Simulation summary

Hf3TiN4Se2 (Cm) / r²SCAN / electron band mass: 0.51 m0
Sc5CuSe5S3 (Cm) / HSE06 (remark: doubtful: the result may have an error that comes from the set-up or the analysis) / electron band mass: 0.59 m0
H3CdSI3 (P1), ultrathin sheet, 1-layer / GAM / electron band mass: 0.42 m0
Na2InGaSe4 (I-4) / r²SCAN+D3(BJ)-ATM+SOC / electron band mass: 0.25 m0
potassium lithium silver selenide (K4Li3AgSe4) (I-42m) / PBEsol / electron band mass: 0.23 m0
AlGaGeO5 (Cmc2_1) / r²SCAN / electron band mass: 0.34 m0
LuOF (R-3m) / PBEsol / electron band mass: 0.40 m0
gallium aluminum sulfide (GaAlS3) (Cmc2_1), ultrathin sheet, 2 layers thick / HSEsol / electron band mass: 0.32 m0